Calculated properties

## Cu2NbVO6 (R3), -1.5% uniaxial strain along [0001]
EV93 results
remark: doubtful
directional harmonic mean hole mass ⟨1/m_h*⟩⁻¹: 3.328 m_0

## Bi1 Li1 O6 Sc2 (R3)
DFT (PBEsol) results
mean atomic volume: 11.9 Å³/atom